Computed values

[r²SCAN+rVV10] magnesium aluminate (111)/Zn2PN3(100): work of interfacial separation = 2.62 J/m², smallest cross-interface atomic separation = 1.82 angstrom, interface dipole Δ = -1.96 eV
[r²SCAN+rVV10] zinc silicon arsenide (101)/silver aluminum sulfide (101): work of separation (WoS) = 0.71 J/m², min. cross-interface atomic distance = 2.30 angstrom, interface dipole Δ = -0.46 eV
[r²SCAN+rVV10] Pnnm NiSb2(010) on I4/mmm NbPd3(001): work of interfacial separation = 2.60 J/m², smallest cross-interface atomic separation = 2.47 angstrom, V_CPD = -0.07 eV
[r²SCAN+rVV10] lanthanum yttrium oxide (001)/cesium dichloroiodide (01-12): work of interfacial separation = 0.28 J/m², smallest cross-interface atomic separation = 2.69 angstrom, interface dipole Δ = -0.84 eV
[r²SCAN+rVV10] Fd-3m LuIr2(111) on P21/m TiS3(10-1) (remark: this method failed a lab check: work of separation): work of interfacial separation = 2.80 J/m²
[r²SCAN+rVV10] Sb2TeSe2(0001)/arsenic telluride (001): work of interfacial separation = 0.30 J/m², smallest cross-interface atomic separation = 3.40 angstrom
[r²SCAN+rVV10] LaMg(100)/titanium dioxide (112) [I41/amd] (remark: this method failed a lab check: work of separation): work of interfacial separation = 2.20 J/m²
[r²SCAN+rVV10] zirconium triselenide (001)/indium antimonide (110): work of interfacial separation = 0.20 J/m², smallest cross-interface atomic separation = 2.70 angstrom, interface dipole Δ = 0.94 eV
[r²SCAN+rVV10] indium phosphide (110)/lead selenide (110): work of interfacial separation = 0.97 J/m², smallest cross-interface atomic separation = 2.68 angstrom, interface dipole Δ = 0.64 eV
[r²SCAN+rVV10] Pcca BiGaO3(010) on R3m MoS2(0001): work of interfacial separation = 0.24 J/m², smallest cross-interface atomic separation = 3.54 angstrom, interface dipole Δ = -0.15 eV
[r²SCAN+rVV10] hexagonal cadmium selenide (11-20)/Sr2ZnN2(110): work of interfacial separation = 0.84 J/m², smallest cross-interface atomic separation = 2.31 angstrom, interface dipole Δ = 2.08 eV
[r²SCAN+rVV10] zinc fluoride (101)/MgPSe3(0001): work of interfacial separation = 0.26 J/m², smallest cross-interface atomic separation = 2.90 angstrom, interface dipole Δ = 0.16 eV